CaAl₂Te₄ [Cccm, no. 66] was studied in LDA, where its volume equals 30 Å³ per atom.
Within TM, CsLaSTe [R3m, no. 160] is found to have a volume of 37 Å³ per atom.
TiSi₃C₄ [P4̄m2, no. 115] was studied in DD-r2SCANH, where its calculated E_gap equals 1.9 eV.
InGaBSb₃ [Cm, no. 8] was studied in r2SCAN, where its calculated E_gap equals 0.0 eV.
Within PBEsol, WC-type ZrSe [P6̄m2, no. 187] is found to have a heat of formation of -1.5 eV atom⁻¹.
Ta4SiC2Sb [P-6m2] was studied in PBEsol, where its ρ(300 K) equals 35 μΩ cm.
Cs₂BaPtO₄ [I4̄m2, no. 119] was studied in r2SCAN+D3(BJ)-ATM, where its volume equals 20 Å³ per atom.
Within SevenNet-l3i5 (machine-learned potential), CoNi2CuAl4 [Pmmm] is found to have a G_Hill of 44.52 GPa, a modulus of elasticity (Hill average) of 122.1 GPa, a Hill-averaged Poisson ratio of 0.371, an isotropic aggregate VP of 6.069 km/s, a transverse wave speed cT in a polycrystalline solid of 2.746 km/s and a Debye temperature from elastic constants of 400.1 K.